[r2SCAN meta-GGA] amorphous In-Ga-Zn oxide (In:Ga:Zn = 2:2:1), Ga atom (bonded to 4 O; 3.89 Å from the defect) at interstitial H (charge -1; as a hydroxyl; nearest metals Zn at 2.4 Å, Zn at 2.5 Å, In at 2.8 Å, In at 2.9 Å and In at 2.9 Å) (remark: such values missed their lab check; a learned potential made the glass; metals trap two of the electrons, and in HSE06 such forms are almost never as stable as charge +1; includes a lasting rearrangement of the glass): quadrupole coupling C_Q of ⁷¹Ga = 22.3 MHz, field-gradient asymmetry η = 0.77
[CCSD(T)//PBE0-D3(BJ)] gas-phase reaction Sn(OMe)4 → SnH(OMe)3 + HCHO (remark: not checked against measurements): activation enthalpy at 298 K (one step) = 211.6 kJ/mol
[ωB97M-V//r²SCAN+rVV10] fluorinated (10-10)-oriented wurtzite ZnO, fluorine areal density 11.9×10¹⁴ cm⁻², ligand transfer F* + HCl → Cl* + HF, which hands Cl to a top Zn atom (originally bonded to 4 F and 1 O), 1.34 nm² surface cell (remark: r2SCAN+rVV10 missed its lab check on barriers; includes a rearrangement after desorption; the surface is metastable, as it has a lower form): overall barrier (largest rise from any state to a later one, desorption included) = 0.17 eV
[ωB97M-V//ωB97X-D3(BJ)] gas-phase DEA pathway from SiCl3(NH2) to the fragment anion NH2⁻ and its neutral counterpart SiCl3 (remark: not checked against measurements): thermochemical threshold energy at 0 K = 4.07 eV